Ca8Mg5Zn in Cmmm, at 2 GPa by DFT-r2SCAN -> a-axis length 5.251 Å, lattice parameter b 30.52 Å, c lattice constant 5.251 Å, volumetric mass density 2.003 g/cm^3, mean nearest-neighbour (NN) spacing 3.218 Å, min. Zn–1NN distance 3.221 Å
GaBiTe₂ in R3̄m, No. 166 by DFT-r2SCAN -> a-axis length 4.452 Å, c lattice constant 21.70 Å, volumetric mass density 7.140 g/cm^3, mean nearest-neighbour (NN) spacing 3.128 Å